DFT results

At the PBE0-D3(BJ) level, the gas-phase reaction Se(OiPr)2 → SeH(OiPr) + Me2CO (remark: not checked against measurements) shows an enthalpy of activation at 298 K (one step) of 209.9 kJ/mol and a Δ‡S (one step, 298 K, 1 bar) of 1 J/(mol K).